Relaxed structures from a DFT study of the reaction Ge2H6(g) → GeH3* + GeH3* (dissociative adsorption; the two halves go to facing atoms of two dimer rows) at whichever two nearby dimer atoms give the lowest path (bare Si and bare Si) on clean Si(001)-2×1, strained by +1.5% in its plane

They can include metastable forms and reference structures, such as a clean host or a free molecule. Learned potentials proposed many of the starting structures, and made any amorphous part.

A slab (Ge2H38Si112), relaxed in r2SCAN+rVV10 with the first 64 atoms held:
152
Lattice="15.6054 0 0 0 15.6054 0 0 0 25" pbc="T T F"
H 1.951 0.807 6
H 5.852 0.807 6
H 9.753 0.807 6
H 13.655 0.807 6
H 1.951 3.094 6
H 5.852 3.094 6
H 9.753 3.094 6
H 13.655 3.094 6
H 1.951 4.708 6
H 5.852 4.708 6
H 9.753 4.708 6
H 13.655 4.708 6
H 1.951 6.996 6
H 5.852 6.996 6
H 9.753 6.996 6
H 13.655 6.996 6
H 1.951 8.61 6
H 5.852 8.61 6
H 9.753 8.61 6
H 13.655 8.61 6
H 1.951 10.897 6
H 5.852 10.897 6
H 9.753 10.897 6
H 13.655 10.897 6
H 1.951 12.511 6
H 5.852 12.511 6
H 9.753 12.511 6
H 13.655 12.511 6
H 1.951 14.798 6
H 5.852 14.798 6
H 9.753 14.798 6
H 13.655 14.798 6
Si 1.951 1.951 6.955
Si 5.852 1.951 6.955
Si 9.753 1.951 6.955
Si 13.655 1.951 6.955
Si 1.951 5.852 6.955
Si 5.852 5.852 6.955
Si 9.753 5.852 6.955
Si 13.655 5.852 6.955
Si 1.951 9.753 6.955
Si 5.852 9.753 6.955
Si 9.753 9.753 6.955
Si 13.655 9.753 6.955
Si 1.951 13.655 6.955
Si 5.852 13.655 6.955
Si 9.753 13.655 6.955
Si 13.655 13.655 6.955
Si 0 1.951 8.3
Si 3.901 1.951 8.3
Si 7.803 1.951 8.3
Si 11.704 1.951 8.3
Si 0 5.852 8.3
Si 3.901 5.852 8.3
Si 7.803 5.852 8.3
Si 11.704 5.852 8.3
Si 0 9.753 8.3
Si 3.901 9.753 8.3
Si 7.803 9.753 8.3
Si 11.704 9.753 8.3
Si 0 13.655 8.3
Si 3.901 13.655 8.3
Si 7.803 13.655 8.3
Si 11.704 13.655 8.3
Si 3.942 0.001 9.631
Si 7.763 0.001 9.631
Si 3.932 3.901 9.649
Si 7.772 3.902 9.649
Si 11.752 3.901 9.631
Si 15.557 3.901 9.631
Si 3.941 7.802 9.631
Si 7.762 7.802 9.631
Si 11.748 11.704 9.634
Si 15.561 11.704 9.634
Si 11.742 0 9.654
Si 15.568 0 9.655
Si 11.741 7.802 9.655
Si 15.567 7.803 9.654
Si 3.935 11.704 9.651
Si 7.769 11.704 9.651
Si 1.967 0.003 10.883
Si 9.739 0.002 10.883
Si 1.926 3.902 10.878
Si 9.778 3.9 10.878
Si 1.965 7.801 10.883
Si 9.737 7.8 10.883
Si 1.932 11.706 10.882
Si 9.772 11.702 10.882
Si 13.655 0.007 11.116
Si 5.852 3.901 11.092
Si 13.655 3.901 11.08
Si 5.851 7.805 11.063
Si 13.655 7.796 11.116
Si 5.852 11.704 11.1
Si 13.655 11.704 11.078
Si 5.853 15.603 11.063
Si 1.941 1.953 12.186
Si 9.76 1.951 12.186
Si 9.762 5.85 12.186
Si 1.943 5.852 12.186
Si 1.95 9.755 12.187
Si 9.75 9.751 12.189
Si 1.954 13.657 12.189
Si 9.754 13.653 12.187
Si 5.854 1.937 12.467
Si 13.655 1.974 12.505
Si 13.654 5.829 12.505
Si 5.85 5.865 12.467
Si 5.852 9.738 12.478
Si 13.653 9.767 12.493
Si 13.656 13.642 12.493
Si 5.852 13.67 12.479
Si 3.782 1.849 13.674
Si 7.925 1.854 13.679
Si 0.126 2.079 13.738
Si 11.577 2.08 13.734
Si 0.126 5.723 13.734
Si 11.577 5.724 13.737
Si 3.779 5.948 13.679
Si 7.922 5.953 13.674
Si 3.789 9.648 13.706
Si 7.912 9.64 13.712
Si 11.58 9.849 13.718
Si 0.12 9.856 13.715
Si 0.123 13.558 13.718
Si 11.584 13.552 13.715
Si 3.792 13.769 13.713
Si 7.915 13.761 13.705
Si 0.998 0.018 14.435
Si 10.714 0.014 14.428
Si 0.991 7.789 14.428
Si 10.705 7.785 14.435
Si 2.924 11.709 14.436
Si 8.778 11.7 14.436
Si 2.986 3.897 14.547
Si 8.716 3.905 14.549
Si 3.235 0.021 15.112
Si 8.482 0.011 15.097
Si 3.222 7.792 15.097
Si 8.468 7.782 15.111
Si 0.7 11.706 15.117
Si 11.003 11.702 15.116
Si 0.685 3.903 15.209
Si 11.018 3.9 15.21
H 3.945 3.665 16.142
H 7.758 4.144 16.139
H 7.028 1.948 17.066
H 4.677 5.853 17.083
Ge 6.97 3.444 17.332
Ge 4.735 4.356 17.338
H 7.734 3.837 18.589
H 3.974 3.954 18.594

A slab (Ge2H38Si112), relaxed in r2SCAN+rVV10 with the first 64 atoms held:
152
Lattice="15.6054 0 0 0 15.6054 0 0 0 27.5" pbc="T T F"
H 1.951 0.807 6
H 5.852 0.807 6
H 9.753 0.807 6
H 13.655 0.807 6
H 1.951 3.094 6
H 5.852 3.094 6
H 9.753 3.094 6
H 13.655 3.094 6
H 1.951 4.708 6
H 5.852 4.708 6
H 9.753 4.708 6
H 13.655 4.708 6
H 1.951 6.996 6
H 5.852 6.996 6
H 9.753 6.996 6
H 13.655 6.996 6
H 1.951 8.61 6
H 5.852 8.61 6
H 9.753 8.61 6
H 13.655 8.61 6
H 1.951 10.897 6
H 5.852 10.897 6
H 9.753 10.897 6
H 13.655 10.897 6
H 1.951 12.511 6
H 5.852 12.511 6
H 9.753 12.511 6
H 13.655 12.511 6
H 1.951 14.798 6
H 5.852 14.798 6
H 9.753 14.798 6
H 13.655 14.798 6
Si 1.951 1.951 6.955
Si 5.852 1.951 6.955
Si 9.753 1.951 6.955
Si 13.655 1.951 6.955
Si 1.951 5.852 6.955
Si 5.852 5.852 6.955
Si 9.753 5.852 6.955
Si 13.655 5.852 6.955
Si 1.951 9.753 6.955
Si 5.852 9.753 6.955
Si 9.753 9.753 6.955
Si 13.655 9.753 6.955
Si 1.951 13.655 6.955
Si 5.852 13.655 6.955
Si 9.753 13.655 6.955
Si 13.655 13.655 6.955
Si 0 1.951 8.3
Si 3.901 1.951 8.3
Si 7.803 1.951 8.3
Si 11.704 1.951 8.3
Si 0 5.852 8.3
Si 3.901 5.852 8.3
Si 7.803 5.852 8.3
Si 11.704 5.852 8.3
Si 0 9.753 8.3
Si 3.901 9.753 8.3
Si 7.803 9.753 8.3
Si 11.704 9.753 8.3
Si 0 13.655 8.3
Si 3.901 13.655 8.3
Si 7.803 13.655 8.3
Si 11.704 13.655 8.3
Si 3.942 -0.001 9.631
Si 7.763 -0.001 9.631
Si 11.748 3.902 9.633
Si 15.562 3.901 9.633
Si 3.941 7.803 9.631
Si 7.761 7.804 9.632
Si 3.932 11.704 9.65
Si 7.771 11.704 9.65
Si 11.751 11.704 9.631
Si 15.558 11.704 9.631
Si 11.742 0 9.654
Si 15.569 0 9.654
Si 3.936 3.901 9.651
Si 7.768 3.902 9.651
Si 11.741 7.803 9.654
Si 15.568 7.803 9.654
Si 1.932 3.899 10.881
Si 9.771 3.903 10.881
Si 1.965 7.804 10.883
Si 9.737 7.805 10.883
Si 1.927 11.703 10.877
Si 9.777 11.706 10.877
Si 1.967 15.603 10.883
Si 9.739 15.604 10.882
Si 5.853 0.002 11.065
Si 5.852 3.902 11.103
Si 13.655 3.901 11.075
Si 5.851 7.801 11.066
Si 13.654 7.81 11.115
Si 5.852 11.704 11.094
Si 13.655 11.705 11.077
Si 13.655 15.599 11.115
Si 1.953 1.949 12.19
Si 9.755 1.952 12.186
Si 1.949 5.85 12.186
Si 9.751 5.854 12.19
Si 1.944 9.753 12.186
Si 9.763 9.756 12.185
Si 1.941 13.652 12.185
Si 9.761 13.655 12.186
Si 5.852 1.935 12.482
Si 13.656 1.964 12.489
Si 13.653 5.838 12.489
Si 5.852 5.868 12.483
Si 5.85 9.74 12.471
Si 13.654 9.777 12.501
Si 13.656 13.631 12.502
Si 5.854 13.668 12.47
Si 3.791 1.838 13.714
Si 7.917 1.846 13.708
Si 0.121 2.047 13.717
Si 11.586 2.054 13.713
Si 0.118 5.747 13.713
Si 11.584 5.754 13.716
Si 3.786 5.959 13.709
Si 7.913 5.966 13.715
Si 3.778 9.657 13.682
Si 7.924 9.652 13.676
Si 0.124 9.883 13.732
Si 11.58 9.884 13.735
Si 0.125 13.525 13.736
Si 11.58 13.526 13.732
Si 3.78 13.756 13.675
Si 7.926 13.751 13.681
Si 2.921 3.898 14.436
Si 8.784 3.906 14.436
Si 0.982 7.816 14.425
Si 10.714 7.821 14.432
Si 0.992 15.587 14.434
Si 10.72 15.592 14.428
Si 2.982 11.708 14.548
Si 8.723 11.7 14.545
Si 0.695 3.899 15.118
Si 11.009 3.904 15.118
Si 3.212 7.814 15.098
Si 8.479 7.823 15.11
Si 3.229 15.585 15.111
Si 8.488 15.595 15.097
Si 0.68 11.702 15.209
Si 11.024 11.706 15.208
H 7.75 11.459 16.142
H 3.95 11.939 16.135
H 4.656 9.764 17.122
H 7.03 13.655 17.075
Ge 4.726 11.265 17.348
Ge 6.969 12.159 17.336
H 3.961 11.699 18.59
H 7.732 11.762 18.592

A slab (Ge2H38Si112), relaxed in r2SCAN+rVV10 with the first 64 atoms held:
152
Lattice="15.6054 0 0 0 15.6054 0 0 0 27.5" pbc="T T F"
H 1.951 0.807 6
H 5.852 0.807 6
H 9.753 0.807 6
H 13.655 0.807 6
H 1.951 3.094 6
H 5.852 3.094 6
H 9.753 3.094 6
H 13.655 3.094 6
H 1.951 4.708 6
H 5.852 4.708 6
H 9.753 4.708 6
H 13.655 4.708 6
H 1.951 6.996 6
H 5.852 6.996 6
H 9.753 6.996 6
H 13.655 6.996 6
H 1.951 8.61 6
H 5.852 8.61 6
H 9.753 8.61 6
H 13.655 8.61 6
H 1.951 10.897 6
H 5.852 10.897 6
H 9.753 10.897 6
H 13.655 10.897 6
H 1.951 12.511 6
H 5.852 12.511 6
H 9.753 12.511 6
H 13.655 12.511 6
H 1.951 14.798 6
H 5.852 14.798 6
H 9.753 14.798 6
H 13.655 14.798 6
Si 1.951 1.951 6.955
Si 5.852 1.951 6.955
Si 9.753 1.951 6.955
Si 13.655 1.951 6.955
Si 1.951 5.852 6.955
Si 5.852 5.852 6.955
Si 9.753 5.852 6.955
Si 13.655 5.852 6.955
Si 1.951 9.753 6.955
Si 5.852 9.753 6.955
Si 9.753 9.753 6.955
Si 13.655 9.753 6.955
Si 1.951 13.655 6.955
Si 5.852 13.655 6.955
Si 9.753 13.655 6.955
Si 13.655 13.655 6.955
Si 0 1.951 8.3
Si 3.901 1.951 8.3
Si 7.803 1.951 8.3
Si 11.704 1.951 8.3
Si 0 5.852 8.3
Si 3.901 5.852 8.3
Si 7.803 5.852 8.3
Si 11.704 5.852 8.3
Si 0 9.753 8.3
Si 3.901 9.753 8.3
Si 7.803 9.753 8.3
Si 11.704 9.753 8.3
Si 0 13.655 8.3
Si 3.901 13.655 8.3
Si 7.803 13.655 8.3
Si 11.704 13.655 8.3
Si 3.948 0 9.631
Si 7.765 -0.001 9.633
Si 11.744 3.901 9.632
Si 15.559 3.901 9.631
Si 3.947 7.803 9.632
Si 7.762 7.804 9.634
Si 11.749 11.703 9.629
Si 15.56 11.704 9.631
Si 11.743 0.002 9.65
Si 15.572 0 9.654
Si 3.935 3.902 9.653
Si 7.767 3.902 9.651
Si 11.735 7.803 9.655
Si 15.567 7.803 9.652
Si 3.935 11.703 9.652
Si 7.77 11.703 9.652
Si 9.744 0.003 10.879
Si 1.928 3.9 10.881
Si 9.769 3.904 10.883
Si 1.968 7.802 10.875
Si 9.734 7.811 10.891
Si 1.929 11.703 10.879
Si 9.776 11.704 10.878
Si 1.974 15.603 10.88
Si 5.852 3.901 11.106
Si 13.652 3.899 11.072
Si 5.854 7.803 11.073
Si 13.651 7.805 11.108
Si 5.851 11.702 11.102
Si 13.654 11.705 11.072
Si 5.855 15.604 11.07
Si 13.656 15.603 11.108
Si 1.952 1.948 12.189
Si 9.753 1.953 12.189
Si 1.947 5.853 12.186
Si 9.749 5.854 12.19
Si 1.941 9.751 12.184
Si 9.752 9.761 12.198
Si 1.951 13.653 12.189
Si 9.767 13.659 12.173
Si 5.855 1.934 12.484
Si 13.652 1.965 12.488
Si 13.647 5.835 12.483
Si 5.853 5.868 12.486
Si 5.855 9.739 12.487
Si 13.64 9.773 12.488
Si 13.648 13.637 12.49
Si 5.859 13.666 12.481
Si 3.789 1.838 13.713
Si 7.918 1.839 13.715
Si 0.116 2.052 13.714
Si 11.584 2.054 13.715
Si 0.108 5.738 13.709
Si 11.582 5.751 13.713
Si 3.783 5.956 13.71
Si 7.916 5.962 13.719
Si 3.779 9.637 13.703
Si 7.928 9.672 13.708
Si 0.105 9.862 13.708
Si 11.58 9.889 13.731
Si 0.115 13.542 13.715
Si 11.583 13.529 13.722
Si 7.948 13.745 13.667
Si 3.792 13.756 13.711
Si 2.915 3.896 14.435
Si 8.784 3.9 14.439
Si 0.967 7.8 14.428
Si 10.724 7.823 14.425
Si 2.917 11.696 14.437
Si 0.99 15.599 14.441
Si 10.72 15.59 14.422
Si 8.722 11.717 14.608
Si 0.688 3.898 15.125
Si 11.01 3.903 15.119
Si 3.197 7.798 15.119
Si 8.499 7.818 15.107
Si 0.688 11.698 15.13
Si 3.223 15.599 15.129
Si 8.492 15.581 15.097
Si 11.057 11.713 15.213
H 5.792 9.311 16.066
H 8.077 11.732 16.248
H 6.111 13.256 16.176
Ge 6.748 12.192 17.06
Ge 5.472 10.16 17.283
H 3.996 10.542 17.298
H 7.363 12.817 18.305
H 5.869 9.448 18.565
